{"formula": "AlHf2Si2(100)", "sg": "Immm, no. 71", "case": "t_film = 5.7 Å", "xc": "HISS", "vacuum work function [eV]": 4.43}